Simulation summary

| Formula | Symmetry | System | expt. | Theory | Remark | Result |
|---|---|---|---|---|---|---|
| Ba3O2(O2) | I4mm | - | - | r²SCAN | - | net magnetic moment 0.00 μB per atom |
| LiPd$_2$Al | I4/mmm, #139 | - | - | r²SCAN | - | formation energy -0.81 eV per atom |
| (C$_6$H$_8$ON$_5$)(NO$_3$) | P$\bar{1}$, #2 | - | - | HSE | - | calculated least direct gap 4.28 eV |
| YThSi2 | Pmma | (110) surface | - | r²SCAN | - | surface energy 1.13 J/m² |
| zinc oxide (ZnO) | P6$_3$/m, #176 | - | ZnO (P63mc): formation enthalpy = -350.46 kJ/mol, or -1.8161 eV/atom (single crystal, 298.15 K, calorimetry) | HSE | - | formation energy -1.47 eV per atom |
| TaMo$_7$Ge$_4$Si$_{12}$ | I4/mmm, #139 | - | - | r²SCAN | - | shear modulus 170 GPa; Young's modulus 400 GPa |
| V$_5$NiRh$_2$ (001) | P$\bar{4}$m2, #115 | - | - | r²SCAN | - | surface energy 2.78 J/m² |
| CsPt$_4$Cd$_2$In$_5$ | P4/nmm, #129 | - | - | r2SCAN+rVV10 | - | surface energy of the lowest termination of the easiest face 0.19 J/m²; work function of the lowest termination of the easiest face 1.40 eV |
| TlPd$_2$O$_4$ | I4$_1$/a, #88 | - | - | r²SCAN | - | net magnetic moment 0.00 μB per atom |
| LiRhAl$_2$ (110) | Cmcm, #63 | - | - | RPBE | - | adsorption energy of O by RPBE -1.57 eV; adsorption energy of H2O by RPBE -0.54 eV; adsorption energy of O less that of H2O by RPBE -1.03 eV |
| defect chalcopyrite magnesium gallium selenide | - | - | - | r²SCAN | - | net magnetic moment 0.00 μB per atom |
| Ga$_9$Ge$_2$BiAs$_6$ (010) | Imm2, #44 | - | - | r²SCAN | - | surface energy 0.57 J/m² |
| Ho2CoGe6 | Cmce | - | - | r²SCAN | - | shear modulus 69 GPa; Young's modulus 170 GPa |
| Bi16Ge2Si10O49 | P1 | - | - | HSE | - | net magnetic moment 0.00 μB per atom |
| GaZr$_4$N$_4$ | Cmcm, #63 | neutral V$_{Ga}$, Ga-rich chemical potentials | - | r²SCAN | - | formation energy -0.19 eV |
| Ni$_2$Zn$_3$Si (100) | Fd$\bar{3}$m, #227 | slab: large | - | RPBE | - | adsorption energy of H by RPBE -0.26 eV; adsorption energy of S by RPBE -1.12 eV; adsorption energy of H less that of S by RPBE 0.86 eV |
| copper oxyselenite (Cu$_2$O(SeO$_3$)) | P2$_1$3, #198 | - | - | r2SCAN+U | - | density 5.03 g/cm³; energy above competing phases 2 meV/atom |
| NiPdAl$_2$ | P4/mmm, #123 | - | - | r²SCAN | - | volume 13.0 Å³ per atom |
| BaBe$_2$N$_2$ | I4/mcm, #140 | - | - | HSE | - | calculated least direct gap 2.39 eV |
| nickel gallate (NiGa$_2$O$_4$) | P2$_1$/m, #11 | - | - | r2SCAN+U | with most of the surface rearranged | mean surface energy of the equilibrium shape 0.91 J/m²; share of the equilibrium shape on its main form of face 55 %; flatness of the equilibrium shape 1.62; elongation of the equilibrium shape 1.04; sphericity of the equilibrium shape 0.78; formation energy of a 5 nm particle -1.813 eV per atom |
| ordered Mg$_{0.5}$Zn$_{1.5}$GaSbN$_4$ | P1, #1 | - | - | r2SCAN+rVV10 | - | density 5.97 g/cm³; energy above competing phases 11 meV/atom; cohesive energy 3.87 eV/atom |
| Ag$_2$GeTe$_2$S | Cmc2$_1$, #36 | - | - | HSE06+D3 | - | volume 26.5 Å³ per atom |
| GeSbTe | P3m1, #156 | - | - | r2SCAN+rVV10 | - | net magnetic moment 0.00 μB per atom |
| LiCrF$_6$ | R$\bar{3}$, #148 | - | - | r2SCAN+U | - | calculated least direct gap 0.80 eV |